First-principles data

Compound & Space group & Case & Functional & Remark & Result \\
\hline
Y$_{4}$C$_{5}$ & Pbam, No. 55 & - & r²SCAN+rVV10 & - & surface energy of the lowest termination of the easiest face 1.01 J/m²; work function of the lowest termination of the easiest face 3.38 eV \\
AlCa$_{3}$As$_{3}$ & Pnma, No. 62 & - & the study of doping limits (r²SCAN, against HSE06's band edges) & - & n-type doping limit below the conduction-band bottom -0.21 eV; p-type doping limit above the valence-band top -0.14 eV \\
AgIn2AsTe2 & I-4m2 & (001) surface & DFT (r2SCAN) & on (001), next to Ag and Te & barrier to splitting gaseous H2 in r2SCAN 1.935 eV; energy of H2's fragments side by side in r2SCAN 1.84 eV; transition-state energy for splitting H2 in r2SCAN 1.94 eV \\
(10$\bar{1}$) PdLi$_{2}$O$_{3}$ surface & C2/m, No. 12 & - & DFT (r2SCAN) & - & surface energy 1.30 J/m2 \\